Computed values

At the BLYP level, InSb in P63mc, no. 186 (on the lattice of GaSb) shows a compression modulus of 68 GPa. Experiment gives unstrained InSb (F-43m) a bulk modulus of 46.5 GPa (300 K, from single-crystal elastic constants). According to GGA-PBE, Cd5LiO3F5 in R3m, no. 160 (+0.5% biaxial strain in the (0001) plane) has a calculated lowest direct band-gap energy E_dir of 0.959 eV. At the WC level, Mo2WTaN4 in P3m1, no. 156 (-1.5% uniaxial strain along [0001]) shows a DOS within ~0.2 eV of E_F of 0.346 states/eV per atom. At the r²SCAN level, Zn2K in Fd-3m, no. 227 shows an E_form of 0.16 eV atom⁻¹. At the BLYP level, ordered Ge0.5Si0.5C in R3m, no. 160 shows a volume per atom of 11.8 A^3/atom. At the DFT-LDA level, MoTiS3 in P21/m, no. 11 shows a DOS within ~0.2 eV of E_F of 0.345 states/eV per atom. At the AM05 level, Mo3GeSi5 in Cm, no. 8 shows a DOS within ~0.2 eV of E_F of 0.092 states/eV per atom. At the revPBE level, C3Si2 in R3m shows a calculated band-gap energy of 0.30 eV.